Computed values

r²SCAN+rVV10 predicts that a bilayer of BiTeCl (Te-Bi-Cl from the bottom) on BiTeCl (Cl-Bi-Te from the bottom) with its upper layer shifted 7/12 of the cell's long diagonal from AcB BaC stacking (sites lettered from the bottom, anions in capitals, AcB CbA is at 1/3) (remark: not checked against measurements) has a relative energy with respect to AcB CbA stacking of 4.95 meV per unit cell and a vdW gap d_vdW (atomic plane to atomic plane) of 3.386 Å.